In17PaMo2TcO36 (P1, no. 1), carriers: electrons by HSE06 with spin-orbit coupling where it matters, at 300 K (remark: without spin-orbit coupling) → n-type DOS effective mass md* at the HSE06 level 5.77 mₑ